With r2SCAN+rVV10, we obtain for Ba3GeS5 (#140) (temperature: 300 K) a frequency below which phonons contribute 50% of κL in 100 nm grains of 40 cm⁻¹ and a frequency below which phonons contribute 90% of κL in 100 nm grains of 149 cm⁻¹.
With r²SCAN, we obtain for Ba2SnS3F2 (Pnma) (at 600 K) a frequency below which phonons contribute 50% of κL in 100 nm grains of 41 cm⁻¹ and a frequency below which phonons contribute 90% of κL in 100 nm grains of 104 cm⁻¹.
With r²SCAN, we obtain for spinel MgSc2Se4 (Fd-3m) (at 300 K) a frequency below which phonons contribute 50% of κL in 100 nm grains of 57 cm⁻¹ and a frequency below which phonons contribute 90% of κL in 100 nm grains of 162 cm⁻¹.
With r²SCAN, we obtain for PrCd3P3 (P63/mmc) (at 300 K) a frequency below which phonons contribute 50% of κL in 100 nm grains of 51 cm⁻¹ and a frequency below which phonons contribute 90% of κL in 100 nm grains of 124 cm⁻¹.